Simulation summary

We ran r2SCAN+rVV10 on CuSe2Cl (space group P21/c) and found that its hole mass in the heaviest direction is 14.85 mₑ, its holes' distance to the next band at their edge is 0.07 eV, its electrons' least distance to the next band, among the states near their edge is 0.23 eV, its holes' least distance to the next band, among the states near their edge is 0.00 eV, its electron mass in the lightest direction within the layers is 0.65 mₑ and its ratio of the heaviest to the lightest electron mass within the layers is 2.6.
We ran optB86b-vdW on Ge4H4Se (space group Pm) and found that its calculated least direct gap is 0.42 eV.
We ran r2SCAN on B2P2O7F2 (space group P2_12_12) and found that its energy of formation is -2.5 eV/atom.
Experiment gives Li2BaSnS4 (I-42m) a band gap of 3.07 eV (tetragonal). We ran HSE06 on Li2BaSnS4 (space group I-42m) and found that its calculated band gap is 3.6 eV.
We ran r2SCAN on ScZr3Ni2 (space group Cmcm) and found that its energy of formation is -0.3 eV/atom.
When Ac2PdSb2Te2 (space group P4mm) is calculated with r2SCAN+rVV10, from the optical spectrum, the plasma energy of the free electrons is 2.00 eV.
When 4H-SnSe2 (space group P63mc) is calculated with a calculation of effective masses (r2SCAN on HSE06+D3's structure, without spin-orbit coupling), the distance from the holes' edge to the other spin's is 0.00 eV.
We ran PBEsol on Sc3MoAl3Ge2 (space group P-62m) and found that its density is 4.78 g/cm³ and its states at Fermi level is 0.63 per eV per atom.